Calculated properties

## Y9Al3S2O (#164)
SevenNet-0 (machine-learned potential) results
average volume per atom: 26 Å³/atom